Relaxed structures from a DFT study of these cases:
- In on Si's site with added H near the interface of pseudomorphic Si0.75Ge0.25 on Si(001)
- In on Si's site near the interface of pseudomorphic Si0.75Ge0.25 on Si(001)

They can include metastable forms and reference structures, such as a clean host or a free molecule. Learned potentials proposed many of the starting structures, and made any amorphous part.

A periodic cell (Ge30HInSi209, charge -1, net moment 1 μB), relaxed in r2SCAN:
241
Lattice="12.174 0 0 0 12.174 0 0 0 32.9198" pbc="T T T"
Si 7.91 0.597 0.695
Si 11.558 1.851 0.701
Si 3.031 3.03 0.716
Si 6.674 4.285 0.697
Ge 10.338 5.473 0.719
Si 1.823 6.682 0.714
Si 5.463 7.923 0.715
Ge 9.116 9.132 0.721
Ge 0.622 10.306 0.696
Si 4.263 11.562 0.722
Ge 0.01 0.023 2.092
Si 3.654 1.214 2.085
Ge 7.305 2.442 2.087
Si 10.963 3.632 2.109
Si 2.402 4.849 2.065
Si 6.101 6.106 2.062
Si 9.746 7.307 2.124
Si 1.226 8.478 2.112
Si 4.853 9.737 2.093
Si 8.47 10.977 2.092
Ge 4.244 5.495 3.441
Si 7.907 6.709 3.441
Si 1.86 0.608 3.47
Si 5.465 1.797 3.464
Si 9.158 3.03 3.479
Si 0.598 4.274 3.462
Si 11.576 7.894 3.478
Si 3.036 9.134 3.469
Si 6.668 10.352 3.464
Ge 10.304 11.567 3.499
Si 6.086 0.003 4.84
Si 3.609 7.318 4.842
Si 7.294 8.517 4.792
Si 10.971 9.71 4.83
Si 2.463 10.972 4.826
Si 9.717 1.244 4.893
Ge 1.207 2.434 4.868
Ge 4.866 3.626 4.877
Ge 8.53 4.878 4.854
Si 0.002 6.077 4.857
Si 7.886 0.64 6.222
Si 10.38 5.466 6.25
Si 1.82 6.683 6.224
Ge 5.478 7.885 6.202
Ge 9.134 9.082 6.202
Ge 0.617 10.367 6.223
Si 4.259 11.614 6.2
Si 11.533 1.826 6.267
Si 3.027 3.049 6.281
Si 6.705 4.254 6.261
Si 12.171 0.028 7.637
Si 3.654 1.225 7.615
Si 7.303 2.441 7.616
Si 10.959 3.652 7.633
Si 2.428 4.878 7.62
Si 6.082 6.056 7.62
Si 9.723 7.251 7.616
Si 1.207 8.499 7.582
Ge 4.879 9.784 7.596
Ge 8.538 10.977 7.611
Si 1.83 0.632 8.982
Si 5.475 1.855 8.973
Si 9.128 3.031 8.988
Si 0.613 4.268 8.997
Si 4.262 5.451 8.979
Si 7.906 6.651 8.97
Ge 11.555 7.915 9
Ge 3.004 9.145 8.997
Si 6.709 10.352 8.992
Si 10.375 11.576 9.019
Si 8.495 4.845 10.343
Ge 6.113 0.024 10.362
Si 9.733 1.215 10.36
Si 1.253 2.455 10.351
Si 4.87 3.653 10.367
Si 0.027 6.077 10.381
Ge 3.659 7.27 10.402
Ge 7.316 8.505 10.37
Si 10.952 9.762 10.405
Si 2.373 10.99 10.364
Ge 11.591 1.801 11.738
Si 3.049 3.068 11.741
Si 6.697 4.256 11.733
Ge 10.323 5.508 11.73
Ge 4.215 11.586 11.745
Si 7.947 0.622 11.768
Si 1.81 6.677 11.787
Si 5.5 7.876 11.783
Si 9.139 9.159 11.774
Si 0.606 10.344 11.761
Si 3.62 1.259 13.122
Si 7.321 2.446 13.101
Si 2.449 4.868 13.143
Si 6.11 6.06 13.135
Si 9.703 7.337 13.135
Si 1.239 8.528 13.119
Si 8.529 10.974 13.142
Ge 10.962 3.662 13.172
Ge 4.87 9.72 13.159
Si 0.009 12.138 13.152
Si 1.837 0.597 14.483
Ge 5.481 1.838 14.51
Si 9.089 3.054 14.509
Si 0.649 4.27 14.525
Si 4.284 5.474 14.499
Si 7.909 6.701 14.517
Ge 11.558 7.945 14.506
Si 3.022 9.111 14.54
Si 6.717 10.366 14.523
Si 10.353 11.555 14.511
Ge 9.725 1.223 15.905
Ge 1.225 2.418 15.906
Si 4.869 3.681 15.911
Si 8.509 4.862 15.871
Ge 0.023 6.082 15.939
Si 3.679 7.284 15.87
Si 7.301 8.538 15.872
Si 10.946 9.772 15.914
Si 2.443 10.977 15.858
Si 6.095 12.163 15.904
Si 9.109 9.129 17.246
Si 0.631 10.392 17.221
Si 4.262 11.569 17.247
Si 7.888 0.594 17.299
Si 11.559 1.835 17.319
Si 3.066 3.054 17.288
Si 6.697 4.273 17.263
Si 10.3 5.448 17.26
Si 1.904 6.712 17.28
Si 5.488 7.92 17.252
Si 1.362 8.606 18.531
Si 3.664 1.213 18.633
Si 7.298 2.444 18.637
Si 6.067 6.085 18.633
Si 9.637 7.267 18.554
Si 4.936 9.773 18.617
Si 8.552 10.953 18.647
Si 0.009 12.17 18.648
Si 10.946 3.667 18.664
Si 2.427 4.863 18.655
Si 3.112 9.208 19.949
Si 1.842 0.593 20.001
Si 5.482 1.819 20.005
Si 9.111 3.068 20.012
Si 0.614 4.232 20.036
Si 4.267 5.433 19.988
Si 7.878 6.701 19.985
In 11.605 7.909 20.007
Si 6.733 10.359 20.002
Si 10.352 11.604 20.023
H 2.109 7.023 20.411
Si 3.493 7.257 21.262
Si 9.723 1.248 21.365
Si 1.221 2.401 21.364
Si 4.871 3.635 21.375
Si 8.503 4.89 21.366
Si 7.284 8.52 21.364
Si 2.436 10.953 21.372
Si 6.09 12.17 21.368
Si 0.028 5.957 21.497
Si 10.909 9.853 21.459
Si 7.909 0.608 22.735
Si 11.559 1.821 22.735
Si 3.036 3.037 22.735
Si 6.69 4.258 22.732
Si 5.429 7.904 22.698
Si 4.257 11.566 22.731
Si 10.323 5.436 22.766
Si 1.812 6.64 22.832
Si 9.095 9.151 22.756
Si 0.601 10.373 22.757
Si 0.007 0.014 24.12
Si 3.647 1.216 24.098
Si 7.298 2.431 24.098
Si 10.93 3.624 24.123
Si 6.063 6.089 24.078
Si 9.726 7.301 24.085
Si 1.199 8.525 24.106
Si 4.851 9.727 24.081
Si 8.486 10.958 24.119
Si 2.457 4.835 24.155
Si 7.898 6.693 25.442
Si 1.825 0.625 25.476
Si 5.472 1.822 25.458
Si 9.115 3.015 25.48
Si 0.594 4.247 25.471
Si 4.278 5.462 25.485
Si 11.545 7.91 25.458
Si 3.03 9.131 25.455
Si 6.663 10.346 25.466
Si 10.337 11.561 25.458
Si 9.724 1.198 26.839
Si 1.211 2.438 26.843
Si 4.88 3.639 26.836
Si 8.507 4.863 26.812
Si 12.163 6.084 26.818
Si 3.644 7.303 26.814
Si 7.291 8.514 26.812
Si 10.942 9.736 26.82
Si 2.427 10.958 26.819
Si 6.063 12.169 26.827
Si 7.894 0.593 28.188
Si 11.556 1.82 28.191
Si 3.043 3.048 28.19
Si 6.697 4.25 28.192
Si 10.334 5.47 28.174
Si 1.818 6.696 28.174
Si 5.469 7.907 28.174
Si 9.115 9.126 28.177
Si 0.599 10.345 28.174
Si 4.242 11.567 28.19
Si 10.947 3.65 29.546
Si 2.431 4.876 29.541
Si 6.072 6.08 29.538
Si 9.724 7.296 29.531
Si 1.213 8.522 29.535
Si 4.864 9.732 29.534
Si 8.508 10.947 29.547
Si 12.17 12.167 29.542
Si 3.642 1.22 29.551
Si 7.298 2.422 29.55
Si 1.818 0.606 30.907
Si 5.468 1.824 30.914
Si 9.121 3.034 30.906
Si 0.608 4.263 30.898
Si 4.25 5.48 30.91
Si 7.896 6.693 30.892
Si 11.555 7.904 30.883
Si 3.045 9.123 30.896
Si 6.681 10.342 30.902
Si 10.342 11.565 30.896
Si 8.489 4.863 32.246
Si 10.946 9.73 32.229
Si 2.467 10.957 32.249
Si 9.739 1.212 32.269
Si 1.211 2.436 32.263
Si 4.851 3.652 32.272
Si 0.012 6.095 32.251
Si 3.644 7.304 32.275
Si 7.269 8.51 32.253
Si 6.08 12.168 32.269

A periodic cell (Ge30HInSi209), relaxed in r2SCAN:
241
Lattice="12.174 0 0 0 12.174 0 0 0 32.9198" pbc="T T T"
Si 7.922 0.598 0.696
Si 11.571 1.852 0.704
Si 3.045 3.031 0.718
Si 6.687 4.286 0.698
Ge 10.351 5.475 0.722
Si 1.836 6.684 0.716
Si 5.477 7.925 0.715
Ge 9.129 9.134 0.721
Ge 0.635 10.307 0.698
Si 4.276 11.563 0.723
Ge 0.02 0.023 2.094
Si 3.665 1.214 2.085
Ge 7.316 2.442 2.088
Si 10.974 3.632 2.111
Si 2.413 4.849 2.066
Si 6.112 6.107 2.061
Si 9.757 7.308 2.124
Si 1.237 8.479 2.112
Si 4.864 9.738 2.093
Si 8.48 10.977 2.093
Ge 4.254 5.495 3.44
Si 7.917 6.71 3.44
Si 1.87 0.608 3.47
Si 5.475 1.797 3.463
Si 9.168 3.03 3.478
Si 0.609 4.274 3.462
Si 11.587 7.894 3.478
Si 3.046 9.134 3.468
Si 6.678 10.353 3.463
Ge 10.313 11.567 3.499
Si 6.094 0.002 4.839
Si 3.617 7.317 4.84
Si 7.302 8.517 4.79
Si 10.979 9.709 4.829
Si 2.471 10.972 4.825
Si 9.725 1.243 4.891
Ge 1.215 2.433 4.867
Ge 4.874 3.626 4.875
Ge 8.537 4.878 4.853
Si 0.01 6.077 4.855
Si 7.893 0.639 6.219
Si 10.387 5.465 6.247
Si 1.827 6.682 6.221
Ge 5.485 7.884 6.198
Ge 9.141 9.08 6.2
Ge 0.624 10.366 6.22
Si 4.266 11.613 6.197
Si 11.539 1.825 6.264
Si 3.035 3.048 6.278
Si 6.712 4.253 6.258
Si 0.001 0.027 7.633
Si 3.659 1.223 7.611
Si 7.308 2.438 7.612
Si 10.964 3.65 7.63
Si 2.433 4.876 7.616
Si 6.087 6.055 7.615
Si 9.728 7.249 7.613
Si 1.212 8.497 7.578
Ge 4.884 9.781 7.591
Ge 8.543 10.974 7.607
Si 1.833 0.631 8.975
Si 5.48 1.852 8.968
Si 9.132 3.029 8.983
Si 0.617 4.266 8.992
Si 4.267 5.449 8.973
Si 7.91 6.648 8.966
Ge 11.559 7.914 8.995
Ge 3.009 9.143 8.991
Si 6.713 10.35 8.986
Si 10.379 11.573 9.014
Si 1.255 2.452 10.346
Si 8.496 4.84 10.339
Ge 6.116 0.02 10.356
Si 9.734 1.211 10.354
Si 4.874 3.65 10.359
Si 0.029 6.075 10.375
Ge 3.661 7.267 10.394
Ge 7.318 8.502 10.363
Si 10.954 9.76 10.4
Si 2.373 10.988 10.355
Ge 11.591 1.796 11.73
Si 3.052 3.067 11.732
Si 6.697 4.249 11.729
Ge 10.325 5.505 11.723
Ge 4.214 11.585 11.734
Si 7.95 0.616 11.762
Si 1.812 6.674 11.78
Si 5.501 7.872 11.774
Si 9.139 9.156 11.766
Si 0.608 10.344 11.755
Si 3.623 1.259 13.111
Si 7.317 2.436 13.096
Si 2.45 4.864 13.134
Si 6.108 6.055 13.127
Si 9.699 7.332 13.126
Si 1.24 8.526 13.109
Ge 4.865 9.717 13.145
Si 8.53 10.969 13.136
Si 0.011 12.136 13.147
Ge 10.958 3.655 13.162
Si 1.841 0.605 14.471
Ge 5.479 1.828 14.509
Si 9.086 3.045 14.499
Si 0.647 4.261 14.51
Si 4.283 5.469 14.491
Si 7.906 6.696 14.508
Ge 11.554 7.945 14.491
Si 3.021 9.107 14.531
Si 6.707 10.369 14.505
Si 10.355 11.548 14.506
Si 7.277 8.538 15.846
Si 2.458 10.986 15.838
Ge 9.723 1.215 15.896
Ge 1.229 2.42 15.904
Si 4.871 3.677 15.903
Si 8.498 4.85 15.861
Ge 0.015 6.077 15.912
Si 3.676 7.278 15.864
Si 10.95 9.763 15.911
Si 6.091 12.152 15.907
Si 10.305 5.42 17.232
Si 5.479 7.915 17.248
Si 9.079 9.134 17.215
Si 0.652 10.403 17.201
Si 7.888 0.59 17.293
Si 11.561 1.821 17.306
Si 3.075 3.049 17.286
Si 6.692 4.268 17.264
Si 1.89 6.687 17.256
Si 4.261 11.552 17.257
Si 9.532 7.218 18.488
Si 1.4 8.6 18.489
Si 3.67 1.207 18.631
Si 7.293 2.438 18.632
Si 2.431 4.861 18.65
Si 6.038 6.079 18.63
Si 4.905 9.742 18.635
Si 8.538 10.947 18.646
Si 0.012 12.164 18.647
Si 10.933 3.646 18.651
In 11.405 8.296 19.706
Si 1.854 0.569 19.997
Si 5.482 1.821 20.006
Si 9.103 3.07 20.006
Si 0.631 4.158 19.997
Si 4.243 5.457 20.011
Si 7.837 6.697 19.994
Si 3.096 9.13 19.999
Si 6.716 10.358 20.002
Si 10.337 11.631 20.024
H 0.143 6.984 20.694
Si 6.095 0 21.37
Si 9.721 1.269 21.371
Si 1.245 2.366 21.374
Si 4.877 3.643 21.372
Si 8.504 4.894 21.354
Si 3.659 7.287 21.369
Si 7.303 8.535 21.369
Si 2.452 10.933 21.369
Si 10.897 9.923 21.523
Si 0.139 5.791 21.59
Si 7.914 0.61 22.739
Si 11.57 1.819 22.735
Si 3.059 3.029 22.74
Si 6.701 4.261 22.736
Si 5.482 7.911 22.733
Si 4.27 11.559 22.733
Si 10.315 5.47 22.76
Si 1.918 6.65 22.833
Si 9.092 9.161 22.779
Si 0.634 10.377 22.772
Si 0.021 0.017 24.131
Si 3.664 1.208 24.103
Si 7.311 2.435 24.1
Si 10.959 3.641 24.111
Si 6.099 6.087 24.099
Si 9.748 7.323 24.105
Si 1.22 8.517 24.107
Si 4.873 9.736 24.099
Si 8.495 10.972 24.136
Si 2.498 4.827 24.164
Si 1.841 0.628 25.482
Si 5.488 1.823 25.464
Si 9.135 3.031 25.47
Si 0.619 4.259 25.471
Si 4.309 5.464 25.5
Si 7.924 6.693 25.46
Si 11.573 7.913 25.47
Si 3.05 9.131 25.461
Si 6.678 10.354 25.485
Si 10.352 11.565 25.467
Si 6.08 0.003 26.839
Si 9.746 1.212 26.835
Si 1.23 2.444 26.843
Si 4.899 3.637 26.846
Si 8.531 4.864 26.823
Si 0.009 6.086 26.828
Si 3.663 7.305 26.823
Si 7.312 8.52 26.822
Si 10.962 9.741 26.827
Si 2.442 10.959 26.824
Si 7.915 0.604 28.189
Si 11.574 1.827 28.193
Si 3.059 3.051 28.195
Si 6.717 4.251 28.199
Si 10.355 5.472 28.183
Si 1.838 6.698 28.183
Si 5.488 7.909 28.181
Si 9.136 9.129 28.184
Si 0.617 10.349 28.182
Si 4.257 11.569 28.195
Si 0.012 -0.001 29.544
Si 2.448 4.878 29.547
Si 6.089 6.082 29.543
Si 9.742 7.299 29.538
Si 1.229 8.525 29.541
Si 4.88 9.735 29.538
Si 8.527 10.955 29.547
Si 3.655 1.222 29.555
Si 7.315 2.425 29.557
Si 10.964 3.652 29.553
Si 1.832 0.609 30.911
Si 5.482 1.826 30.916
Si 9.137 3.037 30.912
Si 0.624 4.265 30.904
Si 4.267 5.481 30.913
Si 7.912 6.695 30.896
Si 11.571 7.907 30.888
Si 3.061 9.124 30.9
Si 6.699 10.348 30.902
Si 10.358 11.57 30.898
Si 8.503 4.865 32.25
Si 10.96 9.733 32.231
Si 9.752 1.214 32.273
Si 1.225 2.438 32.267
Si 4.864 3.653 32.275
Si 0.026 6.097 32.255
Si 3.658 7.305 32.278
Si 7.284 8.514 32.253
Si 2.479 10.958 32.251
Si 6.094 12.169 32.27

A periodic cell (Ge30HInSi209), relaxed in r2SCAN:
241
Lattice="12.174 0 0 0 12.174 0 0 0 32.9198" pbc="T T T"
Si 7.908 0.591 0.697
Si 11.556 1.845 0.704
Si 3.03 3.024 0.719
Si 6.673 4.279 0.699
Ge 10.336 5.468 0.722
Si 1.821 6.677 0.716
Si 5.462 7.917 0.717
Ge 9.113 9.126 0.723
Ge 0.621 10.3 0.699
Si 4.262 11.556 0.724
Ge 0.006 0.017 2.094
Si 3.652 1.208 2.086
Ge 7.302 2.436 2.088
Si 10.96 3.626 2.11
Si 2.399 4.843 2.066
Si 6.097 6.101 2.062
Si 9.743 7.301 2.125
Si 1.222 8.473 2.113
Si 4.85 9.731 2.094
Si 8.466 10.971 2.093
Ge 4.24 5.49 3.441
Si 7.903 6.704 3.44
Si 1.856 0.603 3.47
Si 5.461 1.792 3.464
Si 9.153 3.025 3.478
Si 0.594 4.269 3.461
Si 11.572 7.889 3.478
Si 3.032 9.129 3.468
Si 6.664 10.348 3.464
Ge 10.3 11.562 3.499
Si 3.603 7.313 4.84
Si 7.288 8.512 4.79
Si 10.966 9.705 4.828
Si 2.457 10.968 4.825
Si 6.08 12.172 4.839
Si 9.712 1.239 4.891
Ge 1.201 2.429 4.866
Ge 4.861 3.621 4.875
Ge 8.524 4.874 4.852
Si 12.17 6.073 4.855
Si 7.879 0.636 6.218
Si 10.373 5.462 6.247
Si 1.813 6.68 6.221
Ge 5.471 7.881 6.198
Ge 9.127 9.078 6.199
Ge 0.611 10.363 6.22
Si 4.252 11.61 6.197
Si 11.526 1.822 6.263
Si 3.02 3.046 6.277
Si 6.698 4.25 6.257
Si 12.162 0.025 7.633
Si 3.645 1.222 7.609
Si 7.295 2.437 7.611
Si 10.951 3.648 7.628
Si 2.42 4.875 7.615
Si 6.074 6.053 7.615
Si 9.715 7.247 7.612
Si 1.199 8.495 7.578
Ge 4.871 9.78 7.591
Ge 8.53 10.973 7.606
Si 1.82 0.63 8.976
Si 5.465 1.853 8.965
Si 9.119 3.028 8.981
Si 0.604 4.266 8.99
Si 4.253 5.448 8.972
Si 7.897 6.648 8.963
Ge 11.546 7.914 8.994
Ge 2.996 9.143 8.99
Si 6.7 10.35 8.986
Si 10.366 11.573 9.013
Si 1.242 2.453 10.344
Si 8.485 4.841 10.335
Ge 6.101 0.022 10.352
Si 9.721 1.212 10.353
Si 4.86 3.65 10.359
Si 0.017 6.075 10.374
Ge 3.649 7.268 10.393
Ge 7.306 8.502 10.362
Si 10.942 9.76 10.399
Si 2.362 10.987 10.356
Ge 11.578 1.8 11.728
Si 3.037 3.067 11.731
Si 6.686 4.254 11.723
Ge 10.312 5.506 11.722
Ge 4.204 11.586 11.735
Si 7.932 0.621 11.757
Si 1.8 6.675 11.778
Si 5.489 7.875 11.773
Si 9.127 9.157 11.764
Si 0.595 10.345 11.754
Si 3.608 1.258 13.113
Si 7.309 2.446 13.091
Si 2.437 4.866 13.132
Si 6.099 6.059 13.123
Si 9.69 7.334 13.126
Si 1.226 8.527 13.107
Ge 4.858 9.72 13.146
Si 8.511 10.973 13.127
Si 12.17 12.14 13.143
Ge 10.947 3.659 13.163
Si 1.825 0.603 14.474
Ge 5.467 1.841 14.499
Si 9.073 3.055 14.502
Si 0.636 4.266 14.511
Si 4.274 5.47 14.484
Si 7.896 6.698 14.507
Ge 11.545 7.945 14.493
Si 3.009 9.112 14.525
Si 6.702 10.364 14.511
Si 10.332 11.56 14.491
Si 2.428 10.977 15.843
Ge 9.71 1.221 15.893
Ge 1.215 2.423 15.903
Si 4.861 3.684 15.902
Si 8.494 4.862 15.866
Ge 0.003 6.077 15.922
Si 3.668 7.282 15.85
Si 7.288 8.536 15.86
Si 10.913 9.774 15.888
Si 6.089 12.167 15.888
Si 5.473 7.904 17.235
Si 9.089 9.128 17.237
Si 0.591 10.417 17.185
Si 4.248 11.585 17.224
Si 7.876 0.594 17.292
Si 11.543 1.836 17.305
Si 3.061 3.064 17.284
Si 6.684 4.272 17.262
Si 10.287 5.448 17.252
Si 1.894 6.703 17.251
Si 9.618 7.266 18.543
Si 1.261 8.591 18.464
Si 12.16 0.002 18.64
Si 3.656 1.22 18.628
Si 7.29 2.441 18.633
Si 6.056 6.086 18.638
Si 4.954 9.777 18.578
Si 8.535 10.95 18.64
Si 10.926 3.662 18.651
Si 2.397 4.869 18.653
Si 2.979 9.446 19.744
Si 1.821 0.618 19.986
Si 5.482 1.797 19.999
Si 9.102 3.063 20.01
Si 0.592 4.218 20.021
Si 4.26 5.381 19.986
Si 7.875 6.688 19.983
In 11.562 7.918 20.013
Si 6.724 10.351 20.011
Si 10.333 11.607 20.02
H 3.208 8.125 20.621
Si 9.717 1.248 21.365
Si 1.212 2.409 21.368
Si 4.879 3.596 21.388
Si 8.514 4.886 21.366
Si 7.315 8.514 21.359
Si 2.408 11.001 21.39
Si 6.094 12.163 21.372
Si 0.029 5.959 21.457
Si 10.899 9.863 21.458
Si 3.733 6.989 21.596
Si 7.912 0.601 22.74
Si 11.555 1.815 22.737
Si 3.035 3.017 22.74
Si 6.703 4.247 22.735
Si 4.266 11.555 22.731
Si 10.341 5.438 22.764
Si 1.791 6.605 22.837
Si 5.529 7.909 22.776
Si 9.105 9.152 22.768
Si 0.587 10.365 22.761
Si 0.007 0.009 24.126
Si 3.646 1.198 24.106
Si 7.301 2.421 24.105
Si 10.934 3.62 24.124
Si 6.101 6.055 24.124
Si 9.739 7.296 24.089
Si 1.21 8.516 24.101
Si 4.853 9.733 24.109
Si 8.488 10.955 24.128
Si 2.454 4.804 24.17
Si 1.824 0.614 25.483
Si 5.473 1.813 25.463
Si 9.12 3.009 25.483
Si 0.59 4.231 25.486
Si 4.277 5.453 25.495
Si 7.929 6.681 25.47
Si 11.556 7.902 25.461
Si 3.03 9.118 25.466
Si 6.671 10.346 25.482
Si 10.339 11.554 25.466
Si 9.729 1.192 26.844
Si 4.879 3.628 26.844
Si 8.52 4.848 26.831
Si 12.168 6.076 26.825
Si 3.647 7.293 26.825
Si 7.297 8.508 26.822
Si 10.949 9.728 26.823
Si 2.426 10.949 26.827
Si 6.065 12.167 26.839
Si 1.214 2.424 26.854
Si 7.898 0.589 28.195
Si 11.557 1.811 28.2
Si 3.044 3.038 28.199
Si 6.699 4.242 28.198
Si 10.343 5.462 28.187
Si 1.821 6.687 28.183
Si 5.474 7.899 28.181
Si 9.122 9.12 28.183
Si 0.601 10.337 28.183
Si 4.243 11.558 28.196
Si 2.433 4.867 29.548
Si 6.073 6.072 29.544
Si 9.726 7.289 29.538
Si 1.214 8.514 29.542
Si 4.865 9.724 29.539
Si 12.171 12.159 29.549
Si 3.642 1.211 29.558
Si 7.298 2.416 29.557
Si 10.951 3.641 29.556
Si 8.511 10.941 29.55
Si 1.817 0.599 30.913
Si 5.468 1.816 30.918
Si 9.122 3.028 30.911
Si 0.61 4.255 30.906
Si 4.251 5.473 30.914
Si 7.896 6.686 30.896
Si 11.556 7.898 30.889
Si 3.046 9.115 30.901
Si 6.683 10.336 30.904
Si 10.342 11.559 30.901
Si 8.488 4.857 32.25
Si 10.945 9.723 32.233
Si 9.737 1.206 32.273
Si 1.211 2.429 32.268
Si 4.85 3.645 32.276
Si 0.011 6.088 32.256
Si 3.643 7.297 32.279
Si 7.268 8.504 32.255
Si 2.466 10.949 32.253
Si 6.08 12.16 32.271
